First-principles data

Formula & Space group & Theory & Result & experimental value \\
\hline
SrGeO3 & P21/c & r²SCAN+rVV10 & density 4.74 g cm⁻³; ΔE vs. competing phases 20 meV/atom; cohesion energy 5.46 eV/atom & SrGeO3 (triclinic, P-1): density = 4.47 g/cm³ (direct density measurement) \\
AlAsO4 & I-4, #82 & r²SCAN+rVV10 & density 2.92 g cm⁻³; ΔE vs. competing phases 63 meV/atom; cohesion energy 5.21 eV/atom & AlAsO4 (trigonal, P3121): density = 3.36 g/cm³ (293 K, X-ray density) \\
ilmenite AgSbO3 & R-3, #148 & optB86b-vdW & density 6.60 g cm⁻³; ΔE vs. competing phases 10 meV/atom; total density of states (TDOS) at E_F 0.02 per eV per atom & - \\
Zr10Ir3Pt3 & P-62m & r2SCAN meta-GGA & density 10.99 g cm⁻³; ΔE vs. competing phases 29 meV/atom; cohesion energy 6.81 eV/atom; total density of states (TDOS) at E_F 0.94 per eV per atom & - \\
wurtzite HgSe & - & HSE06+D3 & density 8.23 g cm⁻³; ΔE vs. competing phases 7 meV/atom & HgSe (tiemannite, F-43m): density = 8.26 g/cm³ (given as specific gravity of mineral) \\
CaRu2Ge2 & I4/mmm, #139 & r2SCAN meta-GGA & density 7.13 g cm⁻³; ΔE vs. competing phases -78 meV/atom; cohesion energy 5.05 eV/atom; total density of states (TDOS) at E_F 0.38 per eV per atom & - \\
AgAl5Se8 & P-42m, #111 & r²SCAN+rVV10 & density 4.24 g cm⁻³; ΔE vs. competing phases 14 meV/atom; cohesion energy 4.01 eV/atom & - \\
Ga28Al3SbO48 & P1, #1 & r²SCANh & density 5.79 g cm⁻³; ΔE vs. competing phases 34 meV/atom & - \\
Sr4Hf3TiO12 & P-1, #2 & r2SCAN meta-GGA & density 7.07 g cm⁻³; ΔE vs. competing phases 12 meV/atom; cohesion energy 6.84 eV/atom & - \\
As2Te2Se & R-3m & r²SCAN+rVV10 & density 6.01 g cm⁻³; ΔE vs. competing phases -1 meV/atom; cohesion energy 2.80 eV/atom & - \\
Li2Sn2Se3 & C2/m & r2SCAN meta-GGA & density 4.67 g cm⁻³; ΔE vs. competing phases 47 meV/atom & - \\
Y3Te2S & C2/m, #12 & r²SCAN+rVV10 & density 5.84 g cm⁻³; ΔE vs. competing phases 52 meV/atom; cohesion energy 5.30 eV/atom; total density of states (TDOS) at E_F 0.36 per eV per atom & - \\
Ba8Sb4H2O & I4/mmm, #139 & r²SCAN+rVV10 & density 5.25 g cm⁻³; ΔE vs. competing phases 6 meV/atom; cohesion energy 3.87 eV/atom & - \\
Cd5TeSe4 & R3m, #160 & r²SCAN+rVV10 & density 5.65 g cm⁻³; ΔE vs. competing phases 12 meV/atom; cohesion energy 2.67 eV/atom & - \\
NbWB2 & Amm2, #38 & r²SCAN+rVV10 & density 11.50 g cm⁻³; ΔE vs. competing phases -11 meV/atom; cohesion energy 7.59 eV/atom; total density of states (TDOS) at E_F 0.36 per eV per atom & - \\
Hf15NbC8N8 & P1, #1 & r2SCAN meta-GGA & density 12.88 g cm⁻³; ΔE vs. competing phases 13 meV/atom; cohesion energy 7.80 eV/atom; total density of states (TDOS) at E_F 0.21 per eV per atom & - \\
Sc6Te2Se & Pnma, #62 & r²SCAN+rVV10 & density 4.99 g cm⁻³; ΔE vs. competing phases 2 meV/atom; cohesion energy 4.71 eV/atom; total density of states (TDOS) at E_F 0.73 per eV per atom & - \\
Sr2Hf3O8 & C2/m, #12 & r2SCAN meta-GGA & density 7.07 g cm⁻³; ΔE vs. competing phases 69 meV/atom; cohesion energy 7.11 eV/atom & - \\
Zr4GaN2 & Cmcm, #63 & r2SCAN meta-GGA & density 7.01 g cm⁻³; ΔE vs. competing phases 35 meV/atom; cohesion energy 6.40 eV/atom; total density of states (TDOS) at E_F 0.34 per eV per atom & - \\
W31In & Fm-3m, #225 & r2SCAN meta-GGA & density 18.85 g cm⁻³; ΔE vs. competing phases 56 meV/atom; cohesion energy 7.74 eV/atom; total density of states (TDOS) at E_F 0.41 per eV per atom & - \\
Ce3FeC3 & Cmcm, #63 & r2SCAN meta-GGA & density 7.41 g cm⁻³; ΔE vs. competing phases 37 meV/atom; cohesion energy 5.87 eV/atom; total density of states (TDOS) at E_F 0.61 per eV per atom & - \\
MgZn2Se3 & Cc, #9 & r2SCAN meta-GGA & density 4.55 g cm⁻³; ΔE vs. competing phases 12 meV/atom; cohesion energy 3.08 eV/atom & - \\
BaAgIn4 & Cmcm, #63 & r2SCAN meta-GGA & density 7.16 g cm⁻³; ΔE vs. competing phases 56 meV/atom; cohesion energy 2.79 eV/atom; total density of states (TDOS) at E_F 0.32 per eV per atom & - \\
L12 Pt3Ag & Pm-3m, #221 & r2SCAN meta-GGA & density 18.42 g cm⁻³; ΔE vs. competing phases 44 meV/atom; cohesion energy 4.97 eV/atom; total density of states (TDOS) at E_F 0.81 per eV per atom & - \\
ZrSiSe & P4/nmm, #129 & r2SCAN meta-GGA & density 5.84 g cm⁻³; ΔE vs. competing phases -87 meV/atom; cohesion energy 5.50 eV/atom; total density of states (TDOS) at E_F 0.08 per eV per atom & density = 5.98 g/cm³ (tetragonal, X-ray density) \\
Ti2WPd & Fm-3m, #225 & GGA-PBEsol & density 10.59 g cm⁻³; ΔE vs. competing phases 63 meV/atom; total density of states (TDOS) at E_F 0.38 per eV per atom & - \\
ZrHg & P4/mmm, #123 & r²SCAN+rVV10 & density 11.51 g cm⁻³; ΔE vs. competing phases -53 meV/atom; total density of states (TDOS) at E_F 0.54 per eV per atom & - \\
antiperovskite Sr3SnO & Pm-3m & r²SCAN+rVV10 & density 4.92 g cm⁻³; ΔE vs. competing phases -65 meV/atom; cohesion energy 4.17 eV/atom; total density of states (TDOS) at E_F 0.00 per eV per atom & density = 4.78 g/cm³ (perovskite type) \\
SrMg2As2 & P-3m1, #164 & r2SCAN meta-GGA & density 3.81 g cm⁻³; ΔE vs. competing phases -126 meV/atom; cohesion energy 3.35 eV/atom & - \\
Sc6O & P-31m, #162 & r²SCAN+rVV10 & density 3.27 g cm⁻³; ΔE vs. competing phases 17 meV/atom; cohesion energy 4.94 eV/atom; total density of states (TDOS) at E_F 0.79 per eV per atom & - \\
ZrMo2O8 & C2/m & optB86b-vdW & density 4.19 g cm⁻³; ΔE vs. competing phases 20 meV/atom & ZrMo2O8 (phase not stated): density = 3.9 g/cm³ \\
Cr2Mn3Ga & P-3m1 & r2SCAN meta-GGA & density 6.53 g cm⁻³; ΔE vs. competing phases 27 meV/atom; cohesion energy 3.34 eV/atom; total density of states (TDOS) at E_F 0.60 per eV per atom & - \\